We ran SevenNet-0 (machine-learned potential) on NbSbO$_5$ [Cmc2$_1$] and found that its volume per atom is 14.7 A^3/atom.